{"compound": "4H-silicon carbide", "system": "nearest-neighbor P_C–C_i pair, 4H structure, charge state -1, defect point group C1", "method": "r2SCAN meta-GGA", "bond length C-C (at the defect) [Å]": 1.465, "net spin moment [μB]": 0}